DFT results

| compound | case | method | remark | ¹⁷O quadrupole coupling C_Q (eQV_zz/h) [MHz] | asymmetry parameter η of the electric field gradient tensor |
|---|---|---|---|---|---|
| amorphous InGaZnO4 | O atom (bonded to 1 In, 1 Ga and 1 Zn; 2.87 Å from the defect) at interstitial H (charge -1; as H on metal; nearest metals Ga at 1.6 Å, Ga at 2.1 Å, Zn at 3.3 Å, In at 3.3 Å and Ga at 3.3 Å) | r²SCAN | such values missed their lab check; a learned potential made the glass; usually not the lowest form at this charge | 4.85 | 0.17 |